Calculated properties

| Crystal | Symmetry | System | Functional | Remark | Result |
|---|---|---|---|---|---|
| NiCuAl2(110) surface | Fm-3m | 4.1 Å film | r2SCAN | - | density of states within about 0.2 eV of the Fermi level 0.323 states/eV per atom |
| Ru2Ni3Cu2 | R-3m | - | r2SCAN | - | density of states within about 0.2 eV of the Fermi level 1.011 states/eV per atom; spin polarisation near the Fermi level -38.51 %; largest spin moment on one atom 0.826 μB |
| α-FeSi2(110) surface | - | 7.6 Å film | PBEsol | - | density of states within about 0.2 eV of the Fermi level 0.678 states/eV per atom |
| Ag5Cu(110) surface | P4/mmm | 6.0 Å film | PBEsol | doubtful | density of states within about 0.2 eV of the Fermi level 0.355 states/eV per atom |